Simulation summary

Ca2LaNbO6 (R3), oxygen vacancy, Wyckoff 9b, (x, y, z) = (0.07, 0.67, 0.28) / r2SCAN with HSE06 band edges (remark: further charges may be stable) / number of unpaired electrons per defect of charge +2 0.00 / number of unpaired electrons per defect of charge +1 1 / number of unpaired electrons per defect of charge 0 0.00